rev-vdW-DF2 predicts that the band of the Si-O stretch of OH bonded to Si (mixed with the bend of OH bonded to Si; motion of the slab's own bonds; the higher in wavenumber of 2 such; one mode per cell) at the reacting site after the step O-H* + Si(nPr)Cl3 → O-Si(nPr)Cl2* + HCl on amorphous SiO<sub>2</sub> surface model (OH coverage = 4.1 nm⁻²) (slab model with a cell area of 1.5 nm²) (remark: one small patch, and a learned potential made the glass; the product may have lower forms) has an average length of the stretching bonds of 1.641 Å.